DFT results

Calculations on ScHf2Sb (Cmcm) with r2SCAN yield a plasma frequency of 2.66 eV, a rms Fermi velocity of 2.89 ×10⁵ m/s, a resistivity times mean free path of 21.3 ×10⁻¹⁶ Ω m², a lowest plasma frequency of 2.10 eV, a highest plasma frequency of 3.17 eV and a resistivity times mean free path along best axis of 15.3 ×10⁻¹⁶ Ω m².